## Ta3 W5 (I-4m2, no. 119)
BEEF-vdW results
theoretical bandgap: 0.00 eV

## Cs1 Ge1 Se3 (P-1, no. 2)
PBEsol results
lowest Γ-point phonon frequency excluding acoustic modes (imaginary reported as negative): 37.87 cm-1
average ε∞: 6.726
directionally averaged long-wavelength refractive index: 2.594

## Al2 As1 In2 N3 (Pm, no. 6), -3% biaxial strain in the (001) plane
r2SCAN results
remark: without LO-TO splitting
maximum zone-center phonon frequency (no LO-TO splitting): 687 cm-1

## SrCaPt2Ga4 (Amm2)
PBEsol results
remark: without LO-TO splitting
maximum zone-center phonon frequency (no LO-TO splitting): 206 cm-1